rev-vdW-DF2 gives the reaction CHC(C)O* → CCO* + CH* on Ir(100) a C-C distance in the transition state (breaking bond) of 2.17 Å, a magnitude of the transition state's imaginary frequency (rigid slab) of 444 cm-1, a net Bader charge on the adsorbate in the transition state of -0.53 e and a zero-point correction to the forward barrier of -0.08 eV.